Calculated properties

At the transition-state theory on r²SCAN+rVV10 (no better than guessing on published processes) level, the initial uptake of TaCl5 after the inhibitor aniline (100 Pa; a full layer wherever it stays) on pristine Cu(111) compared to a-SiO₂ with a surface OH density of 4.1 per nm² (partial pressure of the precursor: 10 Pa) (remark: this method missed its lab check on sticking probabilities; first steps on ideal surfaces, not a film's selectivity; one patch of a glass that a learned potential made; the limits are for a further step that takes 1 s or no time; the slab has a lower form; this approach missed its lab check on selectivity) shows a lower limit of log10 of the uptake rate on Cu(111) over that on SiO2 (400 °C) of -2.0, a lower limit of log10 of the uptake rate on Cu(111) over that on SiO2 (550 °C) of -4.4, a upper limit of log10 of the uptake rate on Cu(111) over that on SiO2 (400 °C) of 0.2 and a upper limit of log10 of the uptake rate on Cu(111) over that on SiO2 (550 °C) of 0.4.